* ZnMnSi (I4/mmm): PBEsol (remark: doubtful: the cell is unstable against strain in DFT) elastic constant C11 196.9 GPa, elastic constant C12 150.2 GPa, elastic constant C13 62.44 GPa, elastic constant C33 206.5 GPa, elastic constant C44 -90.01 GPa
* LiGeF3 (R3m): MS2 (remark: doubtful: it includes the strain energy of another functional's geometry) formation energy -2.34 eV per atom